Calculated properties

* In5Al2SiSb6 (P1), closely spaced impurity pair: PET-OMat-S (machine-learned potential) (remark: doubtful) pairwise interaction energy ΔE_int (positive = repulsive) 0.315 eV
* AuAg4Al (Cmmm), Au_Al (q = 0), 36-atom supercell, referenced to the pure elements: DFT (PBEsol) energy of formation 0.46 eV
* Ni3Bi2Se2 (I213), V_Ni (q = 0), 28-atom supercell, referenced to the pure elements: SevenNet-0 (machine-learned potential) energy of formation 0.18 eV
* SrCuCo2F8(100) surface (Cmmm), 10.2-Å-thick slab: r2SCAN+rVV10 (remark: doubtful: the gap is so narrow that the bands may be crossed or inverted) calculated VBM–CBM gap 0.06 eV
* GdScGe (I4/mmm): rMS-RPBEl calculated VBM–CBM gap 0.00 eV
* Zr2Co2Cu (P4/mbm): DFT (PBEsol) cell volume per atom 15.0 Å3/atom
* TiNi4(110) surface (I4/m), 7.9-Å-thick slab: DFT-LDA density of states within about 0.2 eV of the Fermi energy 1.034 states/eV per atom
* Hf2MoTi2S5Se5 (Cm): SevenNet-0 (machine-learned potential) (remark: doubtful: it includes the strain energy of another functional's geometry) ΔH_mix relative to Hf3Ti2S5Se5 (Cm) and Mo3Ti2S5Se5 (Cm) 22.70 meV atom⁻¹
* ZrPd9Sb2 (P4/mmm), Zr_Sb (q = 0), 24-atom supercell: DFT-LDA density of states within about 0.4 eV of the Fermi energy 0.394 states/eV per atom
* SrNiO3 (Pm-3m), Mg substituting for Ni, 1 in 8: DFT (PBEsol) (remark: doubtful) density of states within about 0.4 eV of the Fermi energy 1.010 states/eV per atom, electron spin polarization in an energy window around E_F -38.25 %, net spin magnetization integrated over the cell 6.776 Bohr magnetons, maximum site-projected spin moment 0.358 Bohr magnetons
* Rb2CrCl4(100) surface (I4/mmm), 7.4-Å-thick slab: HSE12s VBM depth below vacuum 5.37 eV
* LaRhPdSbAs, (100) film, about 9 Å thick (on the ordered crystal's own axes), with Ir for the outermost Rh: WC calculated VBM–CBM gap 0.00 eV
* In2Te, (100) film, ca. 9 Å thick, outermost indium exchanged for gold: HSE06 hybrid DFT electron work function 4.97 eV
* MgRu2Ge2 (I4/mmm), Mn_Mg, 1 of 5 replaced: r2SCAN meta-GGA density of states within about 0.4 eV of the Fermi energy 0.354 states/eV per atom, electron spin polarization in an energy window around E_F -7.87 %, net spin magnetization integrated over the cell 4.925 Bohr magnetons, maximum site-projected spin moment 4.637 Bohr magnetons
* K2HgSeTe(100) surface (P21/m), 15.9-Å-thick slab: HSE06 hybrid DFT VBM depth below vacuum 4.18 eV
* ZrSn4S10, P substituting for S (site 2 of 5) in a sheet, 1 in 20: TM (remark: doubtful: it includes the strain energy of another functional's geometry) substitutional energy 2.42 eV
* Sn3As2S6(10-11) surface (P-3), 8.8-Å-thick slab: MACE-MPA-0 (machine-learned potential) surface energy σ 0.06 J/m2
* Hf5ZrCo2 (Cm): SevenNet-l3i5 (machine-learned potential) arithmetic mean of the Voigt and Reuss shear moduli 23.57 GPa, Young's modulus (Voigt–Reuss–Hill average) 66.29 GPa, maximum zone-centre phonon frequency ω_max of the modelled cell 173.5 cm^-1, ΔH_mix relative to Zr3Co (Cmcm) and Hf3Co (Cmcm) 0.718 meV atom⁻¹, Poisson's ratio (Hill) 0.406, longitudinal wave speed c_L in a polycrystal 3.557 km s⁻¹
* Sc6Sn2Ge (P31m): HSE06 hybrid DFT density of states within about 0.4 eV of the Fermi energy 0.824 states/eV per atom
* La2CoPtGe4(110) surface (Amm2), 7.6-Å-thick slab: r2SCAN meta-GGA (remark: doubtful) surface energy σ 1.18 J/m2
* MnCr2GeSe6 (R3), V_Cr (q = 0) (site 2 of 2), 30-atom supercell, referenced to the pure elements: SevenNet-l3i5 (machine-learned potential) energy of formation 1.15 eV
* Sc2Pd2Ga (Immm), neutral Pd vacancy, 30-atom cell: HSE06 hybrid DFT density of states within about 0.4 eV of the Fermi energy 0.507 states/eV per atom
* Ag2AuSn (Cmcm): HSE12s calculated VBM–CBM gap 0.00 eV
* FeCo5Al6(010) surface (Cmmm), 6.0-Å-thick slab: r2SCAN meta-GGA electron work function 4.78 eV
* Tl2CSe2S (Cc): r2SCAN meta-GGA hole effective mass (harmonic mean over directions) 1.232 m_e, ΔH_mix relative to Tl2CS3 (C2/c) and Tl2CSe3 (C2/c) -4.336 meV atom⁻¹
* Mg4CuSe5 (Immm): DFT (PBEsol) calculated VBM–CBM gap 0.00 eV
* V3S4 (P63/m), Cl_S (4-fold site), 1 of 16 replaced: r2SCAN meta-GGA a-axis lattice constant 9.149 Å, c 3.222 Å, average distance from the impurity site to the 4 nearest atoms 2.496 Å, change in average atomic volume 0.598 %
* Cd2Pb2PAs3 (C2): SevenNet-0 (machine-learned potential) cell volume per atom 30.5 Å3/atom
* BaMgAu(10-10) surface (P-62m), 7.0-Å-thick slab: DFT (PBEsol) surface energy σ 0.63 J/m2
* InVO4 (Pnc2), In_V (q = 0), 24-atom supercell: r2SCAN meta-GGA net spin magnetization integrated over the cell 2 Bohr magnetons, maximum site-projected spin moment 0.436 Bohr magnetons
* ZrIrCoZn (F-43m), Pt substituting for Ir, 1 in 8: DFT (PBEsol) density of states within about 0.4 eV of the Fermi energy 0.456 states/eV per atom, electron spin polarization in an energy window around E_F 1.33 %, maximum site-projected spin moment 0.397 Bohr magnetons
* Au6AgSn5 (Pm), Mg substituting for Ag, 1 in 4: SOGGA density of states within about 0.4 eV of the Fermi energy 0.369 states/eV per atom